Relaxed structures from a DFT study of Cr at the Σ13 (510)[001] symmetric tilt grain boundary in bcc Mo

They can include metastable forms and reference structures, such as a clean host or a free molecule. Learned potentials proposed many of the starting structures, and made any amorphous part.

A slab (CrMo125, net moment 2.7 μB), relaxed in r2SCAN with the first 18 atoms held:
126
Lattice="4.7262 8.0329 0 -4.7262 8.0329 0 0 0 38.15" pbc="T T F"
Mo -0.001 0.581 16.855
Mo -1.576 8.614 16.855
Mo 1.574 8.614 16.855
Mo -0.001 3.778 17.191
Mo -1.576 11.811 17.191
Mo 1.574 11.811 17.191
Mo -3.152 6.834 18.464
Mo -0.001 6.834 18.464
Mo 3.15 6.834 18.464
Mo -3.152 9.975 18.459
Mo -0.001 9.975 18.459
Mo 3.15 9.975 18.459
Mo -0.001 3.777 19.731
Mo -1.576 11.81 19.731
Mo 1.574 11.81 19.731
Mo -0.001 0.579 20.065
Mo -1.576 8.612 20.065
Mo 1.574 8.612 20.065
Mo -1.571 4.247 6.532
Mo -0.007 12.28 6.532
Mo -1.613 7.392 7.106
Mo 1.575 7.378 7.117
Mo 0.036 15.425 7.106
Mo -0.089 2.509 7.621
Mo -1.488 10.542 7.621
Mo 1.574 10.569 7.554
Mo -3.152 5.558 8.116
Mo -0.003 5.583 8.124
Mo 3.152 5.583 8.124
Mo -3.152 8.646 8.716
Mo 0.004 8.638 8.738
Mo 3.145 8.638 8.738
Mo 1.574 3.702 9.339
Mo -1.572 3.686 9.417
Mo -0.005 11.719 9.417
Mo -1.569 6.801 10.045
Mo -0.008 14.834 10.045
Mo 1.574 6.773 10.056
Mo 0.003 1.841 10.633
Mo -1.581 9.874 10.633
Mo 1.574 9.871 10.628
Mo 0.008 4.943 11.226
Mo -1.586 12.976 11.226
Mo 1.574 12.984 11.231
Mo -3.152 8.032 11.876
Mo 0 8.023 11.864
Mo 3.149 8.023 11.864
Mo 1.574 3.09 12.448
Mo -1.576 3.085 12.467
Mo -0.001 11.118 12.467
Mo -1.576 6.179 13.131
Mo 1.574 6.179 13.146
Mo -0.001 14.212 13.131
Mo 0 1.224 13.722
Mo -1.578 9.256 13.722
Mo 1.574 9.26 13.721
Mo -0.001 4.348 14.277
Mo -1.576 12.381 14.277
Mo 1.574 12.383 14.285
Mo -3.152 7.411 15.014
Mo -0.002 7.41 15.002
Mo 3.151 7.411 15.002
Mo -3.152 10.496 15.475
Mo -0.001 10.495 15.479
Mo 3.15 10.495 15.479
Mo -1.576 5.632 16.262
Mo 1.575 5.631 16.273
Mo -0.002 13.665 16.261
Mo -1.576 5.632 20.657
Mo 1.575 5.631 20.657
Mo -0.002 13.665 20.655
Mo -3.152 10.5 21.436
Mo -0.001 10.5 21.437
Mo 3.15 10.5 21.437
Mo -3.152 7.413 21.911
Mo -0.001 7.413 21.911
Mo 3.15 7.413 21.911
Mo 0 4.351 22.639
Mo -1.576 12.384 22.642
Mo 1.574 12.384 22.639
Mo 0 1.229 23.198
Mo -1.576 9.262 23.199
Mo 1.574 9.262 23.198
Mo -1.576 6.188 23.797
Mo 1.575 6.186 23.795
Mo -0.001 14.219 23.794
Mo -1.576 3.1 24.464
Mo 1.576 3.099 24.463
Mo -0.002 11.132 24.463
Mo -3.153 8.034 25.04
Mo 0 8.034 25.04
Mo 3.15 8.033 25.036
Mo 0 4.952 25.677
Mo -1.576 12.984 25.685
Mo 1.574 12.985 25.677
Mo -0.001 1.86 26.3
Mo -1.576 9.892 26.299
Mo 1.575 9.893 26.3
Mo -1.576 6.803 26.913
Mo 1.576 6.805 26.912
Mo -0.002 14.838 26.912
Mo -1.576 3.709 27.539
Mo 1.568 3.709 27.545
Mo 0.006 11.742 27.545
Mo -3.157 8.656 28.121
Mo 0.005 8.656 28.121
Mo 3.15 8.656 28.107
Mo -3.151 5.554 28.739
Mo 0 5.554 28.738
Mo 3.15 5.558 28.749
Mo -0.014 2.466 29.427
Mo -1.576 10.496 29.408
Mo 1.589 10.498 29.427
Mo -1.576 7.442 30.02
Mo 1.586 7.436 30.037
Mo -0.011 15.469 30.037
Mo -1.576 4.417 30.607
Mo 1.551 4.369 30.631
Mo 0.023 12.402 30.631
Mo -3.11 9.248 31.11
Mo -0.042 9.247 31.11
Mo 3.15 9.257 31.056
Mo -3.167 6.161 31.648
Mo 0.016 6.161 31.648
Mo 3.15 6.004 31.675
Cr -1.576 11.116 32.328

A slab (Mo126), relaxed in r2SCAN with the first 18 atoms held:
126
Lattice="4.7262 8.0329 0 -4.7262 8.0329 0 0 0 38.15" pbc="T T F"
Mo -0.001 0.581 16.855
Mo -1.576 8.614 16.855
Mo 1.574 8.614 16.855
Mo -0.001 3.778 17.191
Mo -1.576 11.811 17.191
Mo 1.574 11.811 17.191
Mo -3.152 6.834 18.464
Mo -0.001 6.834 18.464
Mo 3.15 6.834 18.464
Mo -3.152 9.975 18.459
Mo -0.001 9.975 18.459
Mo 3.15 9.975 18.459
Mo -0.001 3.777 19.731
Mo -1.576 11.81 19.731
Mo 1.574 11.81 19.731
Mo -0.001 0.579 20.065
Mo -1.576 8.612 20.065
Mo 1.574 8.612 20.065
Mo -1.57 4.25 6.532
Mo -0.008 12.283 6.532
Mo -1.618 7.392 7.106
Mo 1.574 7.378 7.115
Mo 0.04 15.425 7.106
Mo -0.089 2.509 7.621
Mo -1.489 10.542 7.621
Mo 1.574 10.57 7.554
Mo -3.152 5.558 8.117
Mo -0.003 5.583 8.123
Mo 3.152 5.583 8.123
Mo -3.152 8.647 8.719
Mo 0.005 8.638 8.738
Mo 3.144 8.638 8.738
Mo 1.574 3.702 9.338
Mo -1.572 3.686 9.417
Mo -0.005 11.719 9.417
Mo -1.569 6.802 10.045
Mo -0.008 14.835 10.045
Mo 1.574 6.773 10.056
Mo 0.003 1.841 10.633
Mo -1.581 9.874 10.633
Mo 1.574 9.871 10.627
Mo 0.008 4.943 11.226
Mo -1.586 12.976 11.226
Mo 1.574 12.984 11.232
Mo -3.152 8.032 11.876
Mo 0 8.023 11.864
Mo 3.149 8.024 11.864
Mo 1.574 3.091 12.448
Mo -1.576 3.086 12.467
Mo -0.001 11.119 12.467
Mo -1.576 6.18 13.132
Mo 1.574 6.179 13.146
Mo -0.001 14.213 13.131
Mo 0 1.224 13.722
Mo -1.578 9.257 13.722
Mo 1.574 9.261 13.721
Mo -0.001 4.348 14.277
Mo -1.576 12.381 14.277
Mo 1.574 12.383 14.286
Mo -3.152 7.411 15.014
Mo -0.002 7.411 15.002
Mo 3.151 7.411 15.002
Mo -3.152 10.497 15.475
Mo -0.001 10.495 15.479
Mo 3.15 10.495 15.479
Mo -1.576 5.632 16.262
Mo 1.575 5.631 16.274
Mo -0.002 13.665 16.261
Mo -1.576 5.631 20.66
Mo 1.575 5.63 20.657
Mo -0.002 13.664 20.655
Mo -3.152 10.499 21.436
Mo -0.001 10.5 21.437
Mo 3.15 10.5 21.438
Mo -3.152 7.412 21.91
Mo -0.001 7.412 21.91
Mo 3.15 7.413 21.911
Mo 0 4.35 22.637
Mo -1.576 12.386 22.644
Mo 1.574 12.383 22.637
Mo -0.001 1.228 23.199
Mo -1.576 9.261 23.196
Mo 1.574 9.261 23.199
Mo -1.576 6.187 23.803
Mo 1.576 6.186 23.792
Mo -0.002 14.219 23.792
Mo -1.576 3.098 24.465
Mo 1.575 3.1 24.463
Mo -0.001 11.133 24.463
Mo -3.153 8.035 25.042
Mo 0.001 8.035 25.043
Mo 3.15 8.032 25.04
Mo -0.002 4.951 25.675
Mo -1.576 12.988 25.687
Mo 1.576 12.984 25.675
Mo -0.001 1.859 26.301
Mo -1.576 9.887 26.287
Mo 1.575 9.892 26.301
Mo -1.576 6.796 26.921
Mo 1.574 6.806 26.909
Mo 0 14.839 26.909
Mo -1.576 3.701 27.54
Mo 1.558 3.713 27.546
Mo 0.016 11.746 27.546
Mo 3.15 8.65 28.114
Mo -3.156 8.652 28.126
Mo 0.004 8.652 28.126
Mo -3.146 5.552 28.733
Mo -0.006 5.552 28.733
Mo 3.15 5.567 28.757
Mo -1.576 10.501 29.346
Mo -0.013 2.465 29.433
Mo 1.587 10.498 29.433
Mo -1.576 7.437 30.029
Mo 1.578 7.423 30.041
Mo -0.004 15.456 30.042
Mo -1.576 4.429 30.611
Mo 1.58 4.331 30.652
Mo -0.005 12.364 30.652
Mo 3.15 9.19 31.071
Mo -3.069 9.33 31.139
Mo -0.083 9.33 31.139
Mo -3.181 6.145 31.651
Mo 0.03 6.145 31.651
Mo 3.151 6.132 31.677
Mo -1.576 11.045 32.223
